Simulation summary

LDA predicts that HfTeSCl2 (Cm) (remark: doubtful: it includes the strain energy of another functional's geometry) has a ΔH_mix relative to HfS₂Cl₂ (C2/m) and HfTe₂Cl₂ (C2/m) of 1.661 meV atom⁻¹.
LDA predicts that monoclinic Hf₂TeS₃Cl₄ (No. 8) (remark: doubtful: it includes the strain energy of another functional's geometry) has a ΔH_mix relative to HfS₂Cl₂ (C2/m) and HfTe₂Cl₂ (C2/m) of -4.604 meV atom⁻¹.